vacuum-separated ZrO2 (111) slab containing 5 cation planes and constructed from the non-centrosymmetric orthorhombic structure (space group Pca2_1), c-axis polarization, per 46 Å² cell: 1 extra NH2⁻ on the positive side, 1 extra H⁺ on the negative side by one-shot HSE06 on r2SCAN+rVV10 orbitals and geometries (remark: not checked against measurements; sensitive to the arrangement of H) => change in ionisation energy from the bare film (from the bulk band edge, mean of both faces) -0.95 eV
unsupported (111) nanosheet comprising 5 cationic layers of m-HfO2 (P21/c), HCl coverage of 1 per 49 Å² on each side by one-shot HSE06 on r2SCAN+rVV10 orbitals and geometries (remark: not checked against measurements; sensitive to the arrangement of H) => change in ionisation energy from the bare film (from the bulk band edge, mean of both faces) 0.76 eV
a free-standing (100) film of 6 cation layers cut from polar orthorhombic (Pca21) Hf0.5Zr0.5O2, polar axis c, Hf and Zr in alternate planes, with 2 NH3 taken up on each face per 26 Å² cell by one-shot HSE06 on r2SCAN+rVV10 orbitals and geometries (remark: not checked against measurements; sensitive to the arrangement of H) => change in ionisation energy from the bare film (from the bulk band edge, mean of both faces) -3.39 eV